Simulation summary

1. luzonite Ga0.75Al0.25As, Se_As defect, ordered alloy, at the chemical-potential limit that minimizes the defect formation energy, μ_Se = -1.45 eV and μ_As = -0.9 eV referenced to the elements: r2SCAN with HSE06 band edges (remark: not checked against measurements) E_f(q = +1, EF = E_VBM) -0.43 eV, E_f(q = -1, EF = E_VBM) 3.44 eV, defect formation enthalpy with the Fermi energy at midgap 0.41 eV